Simulation summary

Formula  Space group  System  Functional  Remark  Theoretical lowest direct bandgap [eV]  experiment
W4S7Te  #156  ε_[11-20] = +3%, uniaxial  PBE+D3(BJ)  doubtful: the gap is so narrow that the bands may be crossed or inverted  0.826  -
PtNa2O2  #71  ε_[001] = +0.5%, uniaxial  DFT-PBE  -  1.928  -
ZnAl2GeN4  Pm  on the lattice of ZnAl2SnN4  HSE06@PBE  -  2.451  -
MoS2  -  sheet, +2.4% biaxial strain in its plane  HSE06@PBE  -  1.858  -
NbLuO4  #65  under 1.5 GPa  WC  -  2.372  -
Zn5Cd5S2Se8  #8  -  DFT-PBE  -  0.641  -
Nb3TaN4  #25  ε_[010] = +3%, uniaxial  DFT-PBE  -  0.424  -
ZnCa2O3  #71  biaxially strained by +2.4% in the (001) plane  HSE06@PBE  -  4.012  -
MgCaSrBaSi2O8  #156  ε_[0001] = -3%, uniaxial  PBE0@PBE  -  7.343  -
zincblende GaSb  #216  -  SCAN  doubtful: the gap is so narrow that the bands may be crossed or inverted  0.070  band gap 0.7 eV (cubic, 300 K)
NbBiPb2O6  #25  -  rev-vdW-DF2  -  1.631  -
SnGeAs4Se8  -  free-standing 2D crystal  r²SCAN+rVV10  -  0.356  -